First-principles data

[DFT-HSE06] magnesium molybdate (MgMoO4) [P-1, triclinic]: ΔH_f = -2.3 eV/atom [experiment: MgMoO4 (C2/m): formation enthalpy = -1401.2 kJ/mol (298 K)]
[DFT-HSE06] Ta4Nb7O24(PO4)F4 [Cmm2]: ΔH_f = -2.8 eV/atom
[DFT-r2SCAN] Nd2Co2Al [Immm, orthorhombic]: ΔH_f = -0.2 eV/atom
[DFT-r2SCAN] Y2SiO4(CO3) [P-1, triclinic]: ΔH_f = -3.1 eV/atom
[DFT-r2SCAN] Y6SbS4 [Cmcm, orthorhombic]: ΔH_f = -1.9 eV/atom
[DFT-r2SCAN] lanthanum dodecaboride (LaB12) [Fm-3m, cubic]: ΔH_f = -0.2 eV/atom
[DFT-HSE06] cubic pyrochlore bismuth pyrotitanate: ΔH_f = -2.2 eV/atom
[r²SCAN+rVV10] NaIn5Te8 [P-42m, tetragonal]: ΔH_f = -0.5 eV/atom
[r²SCAN+rVV10] Y3MgZn4 [R-3m, rhombohedral]: ΔH_f = -0.3 eV/atom
[DFT-r2SCAN] Tl-2212 (Tl-2212): ΔH_f = -1.7 eV/atom
[r²SCAN+rVV10] BaPdGe2 [Cmcm, orthorhombic]: ΔH_f = -0.7 eV/atom
[r²SCAN+rVV10] Ac(CN2)Cl [P2_1/m, monoclinic]: ΔH_f = -1.6 eV/atom
[optB86b-vdW] ScOBr [Pmmn]: ΔH_f = -2.9 eV/atom
[r²SCAN+U+rVV10] CrTi2O5 [P-1, triclinic]: ΔH_f = -3.0 eV/atom
[r²SCAN+rVV10] Pb4Sn11TaTe16 [Cm, monoclinic]: ΔH_f = -0.3 eV/atom
[r²SCANh] Ca7SnMo8O32 [I-4]: ΔH_f = -2.6 eV/atom
[DFT-r2SCAN] Y3BBr3 [I4_132, cubic]: ΔH_f = -1.5 eV/atom
[r²SCAN+rVV10] LaSeS [P2_1/c, monoclinic]: ΔH_f = -2.1 eV/atom
[DFT-r2SCAN] Zr2PtSi2 [Immm]: ΔH_f = -1.1 eV/atom
[DFT-r2SCAN] BaCu5P3 [Cmcm]: ΔH_f = -0.4 eV/atom
[DFT-r2SCAN] TiTaN [P4/nmm]: ΔH_f = -1.2 eV/atom
[DFT-r2SCAN] ScSiS3 [P-31m, trigonal]: ΔH_f = -1.4 eV/atom
[r²SCAN+rVV10] VSe2 [P63/mmc]: ΔH_f = -0.8 eV/atom
[DFT-r2SCAN] C15 HfW2: ΔH_f = -0.2 eV/atom